DFT results

According to HISS, orthorhombic CdSrO2 (space group Pnma, #62) has a calculated band gap of 2.74 eV.

Measurements on MgWO4 (wolframite, P2/c) find a band gap of 4.06 eV (direct, optical absorption). According to DFT-HSE06, tetragonal MgWO4 (magnesium tungstate) (space group I4_1/a, #88) has a calculated band gap of 4.48 eV.

Experimentally, unstrained BN (phase not stated) has a band gap of 5.8 eV (298 K). At the rev-vdW-DF2 level, orthorhombic BN (boron nitride) (space group Fmm2, #42) (under biaxial strain of +2% in the (010) plane, other dimensions fixed) shows a calculated band gap of 3.23 eV.

At the DFT-r2SCAN level, C11b PdZr2 (+3% shear deformation between [110] and [001]) shows a calculated band gap of 0.00 eV.

According to DD-RSH-CAM, LiAg3TiSeS3 (space group R3m) has a calculated band gap of 3.02 eV.

According to DFT-PBEsol, orthorhombic RhNi5Sc2B4 (space group Cmmm, #65) has a calculated band gap of 0.00 eV.

At the optB86b-vdW level, orthorhombic MoMn3 (space group Immm, #71) shows a calculated band gap of 0.00 eV.

According to HISS+SOC, tetragonal SnAuNi (space group I4/mmm, #139) (uniaxial strain ∥ [100]: +1.5%, transverse dimensions constant) has a calculated band gap of 0.00 eV.